DFT results

Ca on Ga's site next to interstitial H in wurtzite GaN in P63mc (charge +1, spin 1/2, about C1 symmetry, nucleus: Ga with 4 N at 1.92 to 1.96 Å, 1.96 Å from the atom with the most spin) was studied in HSE (remark: the isotropic part lacks core polarization), where its smallest-magnitude principal value of the ⁶⁹Ga hyperfine tensor equals -102 MHz, its gallium-69 hyperfine parameter along the principal axis of second-strongest coupling equals -107 MHz and its largest-magnitude principal value of the ⁶⁹Ga hyperfine tensor equals -108 MHz.